| Crystal | Symmetry | System | Functional | Remark | Result |
|---|---|---|---|---|---|
| CsRbPdH₄ | P-4n2 | - | WC | doubtful | reciprocal of the direction-averaged inverse hole effective mass 8.743 m0 |
| CuGaSi₂O₆ | R3 | - | GGA-PBEsol | doubtful: the gap is so narrow that the bands may be inverted | reciprocal of the direction-averaged inverse hole effective mass 4.059 m0 |
| SiSe | Cmc2₁ | 2D form, 3 monolayers | rVV10 | - | reciprocal of the direction-averaged inverse hole effective mass 1.383 m0 |
| W₂Mo₃S₂Se₈ | Cm | 2D form, 2 monolayers | rVV10 | - | reciprocal of the direction-averaged inverse hole effective mass 1.204 m0 |
| Pd₅O₈ | F-43m | - | HSE | - | reciprocal of the direction-averaged inverse hole effective mass 2.827 m0 |
| Na₂AgAsS₄ | I-4 | - | r²SCAN | doubtful: two programs disagree under PBEsol | reciprocal of the direction-averaged inverse hole effective mass 1.247 m0 |
| ordered Si₀.₇₅Ge₀.₂₅O₂ | P2₁2₁2 | - | GGA-PBEsol | - | reciprocal of the direction-averaged inverse hole effective mass 2.846 m0; excess enthalpy over a mechanical mixture of P212121 SiO₂ and P212121 GeO₂ 9.138 meV per atom |
| ordered Sn₀.₅Si₀.₅C₃ | I-4 | - | r²SCAN | - | reciprocal of the direction-averaged inverse hole effective mass 0.409 m0; median photon energy of the optical transitions 7.210 eV |